DFT results

When Mn substituting for Fe (next to 9 Ni and 3 Pd) in Fe3CoPd2Ni6 (space group Pm) (1 in 6) is calculated with EV93, the DOS within ~0.4 eV of E_F is 0.712 states/eV per atom, the spin polarisation in the vicinity of the Fermi level is -54.79 %, the total spin moment per cell is 30.59 μB and the maximum atom-resolved spin moment is 3.531 μB.